Computed values

With HSE, we obtain for the (11-20) surface of In4PAsSb2 (P3m1) (8.8 Å film) an electron affinity of 3.68 eV.
Calculations on a 2D form of chloromagnesite (anhydrous magnesium chloride) (2L) with HSE06+D3 yield an electron affinity of 1.84 eV.
With DFT-LDA, we obtain for a (010)-oriented film of YAlO$_{3}$ (yttrium monoaluminate) (ca. 11 Å thick, in the ordered crystal's own setting, outermost O sites occupied by Se) an electron affinity of 4.73 eV.
With GGA-PBEsol, we obtain for the (10-10) surface of CsMgI3 (P63/mmc) (21.1 Å film) an electron affinity of 2.09 eV.